When CoRhAl2 in No. 123 is calculated with DFT-r2SCAN, the volume is 12.3 Å³/atom.
We ran r2SCAN shifted to the HSE06 gap on Na3TiF7 in Cm and found that its onset of direct absorption at 1 per μm is 6.34 eV, its calculated onset above band gap is 0.14 eV, its onset of direct absorption at 10 per μm is 6.98 eV, its direct absorption at 589 nm is 0.00 per μm and its efficiency of an ideal solar cell 0.5 μm thick by direct absorption is 0.0 %.
When TiMnGe in No. 189 is calculated with DFT-r2SCAN (remark: metallic, and in good metals electrons carry most of the heat), the bulk over shear modulus is 1.52, the longitudinal sound speed is 5.81 km/s, the transverse sound speed is 3.44 km/s, the mean sound speed is 3.81 km/s, the Debye temperature is 457 K and the minimum lattice thermal conductivity is 1.1 W/(m K).
When La2IrGe3 in No. 69 is calculated with DFT-r2SCAN, the absorption of a small sphere in water (400 to 700 nm) is 13 μm²/μm³ and the absorption of a small sphere in water (700 to 1350 nm) is 5.3 μm²/μm³.
We ran DFT-HSE06 on Mn2(CO3)3 in No. 1 and found that its sizes of the largest moments within atomic spheres (Mn) is 3.39 μB.
We ran DFT-r2SCAN on Ba3MgNb2O9 in No. 164 and found that its mean Bader charge (Ba) is 1.59 e, its mean Bader charge (Mg) is 1.77 e, its mean Bader charge (Nb) is 2.81 e and its mean Bader charge (O) is -1.35 e.
We ran DFT-r2SCAN on Ni8As2P in C2/m and found that its mean Bader charge (Ni) is 0.10 e, its mean Bader charge (As) is -0.25 e and its mean Bader charge (P) is -0.32 e.
When Zr6SnO2F22 in P63mc is calculated with r2SCAN shifted to the HSE06 gap, the refractive index at long wavelengths is 1.73, the electronic permittivity is 2.99, the refractive index at 589 nm is 1.75, the birefringence at long wavelengths is 0.052, the birefringence at 589 nm is 0.056 and the Abbe number is 50.
When SrMgF4 in No. 14 is calculated with DFT-r2SCAN, the energy of formation is -3.96 eV/atom.
When Hf2RuIr in No. 63 is calculated with DFT-r2SCAN, the nearest neighbours (Hf–Ir) is 2.70 Å and the nearest neighbours (Hf–Ru) is 2.75 Å.
When CsTlAg2I4 in No. 23 is calculated with r2SCAN+rVV10, the electron mass (along c) is 1.5 m_e, the electron mass (along a) is 2.1 m_e and the electron mass (along b) is 2.1 m_e.
We ran r2SCAN+rVV10 on In2As in P-3m1 and found that its states at the Fermi level per eV per atom of its element (In 5s) is 0.11, its states at the Fermi level per eV per atom of its element (In 5p) is 0.17, its states at the Fermi level per eV per atom of its element (As 4s) is 0.030 and its states at the Fermi level per eV per atom of its element (As 4p) is 0.27.
We ran DFT-r2SCAN on Ba2Ir2Ga2B in No. 12 and found that its mean Bader basin volume (Ba) is 27.8 Å³, its mean Bader basin volume (Ir) is 27.8 Å³, its mean Bader basin volume (Ga) is 22.5 Å³ and its mean Bader basin volume (B) is 11.1 Å³.
We ran DFT-r2SCAN on 6H-perovskite Ba3ZnSb2O9 and found that its quadrupole coupling size (Sb) is 23.1 MHz and its highest NQR line (Sb) is 6.92 MHz.
We ran DFT-r2SCAN on MnNi4Sb in No. 12 and found that its bulk modulus is 167 GPa.
We ran DFT-r2SCAN on Fr2NaMnH6 in No. 164 and found that its energy of formation is -0.20 eV/atom.
We ran DFT-r2SCAN on hexagonal Laves phase ScFe2 in No. 194 and found that its energy of formation is -0.15 eV/atom.
We ran r2SCAN+U on CsW2O6 in I41/amd and found that its volume is 15.3 Å³/atom.
We ran r2SCAN+rVV10 on Ba2SnBiSb in Pmmn and found that its interband ε2 (0.5 eV) is 11, its interband ε2 (0.75 eV) is 14, its interband ε2 (1 eV) is 19, its interband ε2 (1.25 eV) is 26, its interband ε2 (1.5 eV) is 18 and its interband ε2 (2 eV) is 12.
When Al(HPO4)(H2PO4)·4H2O in No. 4 is calculated with r2SCAN+rVV10, the hole density of states mass is 17 m_e, the effective density of valence states at 300 K is 1.8e+21 per cm³ and the distance to the next valence band is 0.00 eV.
When TaWMo6 in P4/mmm is calculated with DFT-r2SCAN, the absorption of a small sphere in water (400 to 700 nm) is 9.7 μm²/μm³ and the absorption of a small sphere in water (700 to 1350 nm) is 4.0 μm²/μm³.
We ran r2SCAN+U on NiNpSn2O8 in No. 65 and found that its sizes of spin moments (with spin-orbit coupling, Ni) is 1.71 μB and its sizes of spin moments (with spin-orbit coupling, Np) is 0.92 μB.
When Sr5ZnGa2 in No. 140 is calculated with DFT-r2SCAN, the magnetisation is 0.018 T and the spin polarisation at Fermi level is -19 %.
When K5GaSn2 in No. 11 is calculated with DFT-r2SCAN, the mean Bader charge (K) is 0.72 e, the mean Bader charge (Ga) is -0.60 e and the mean Bader charge (Sn) is -1.49 e.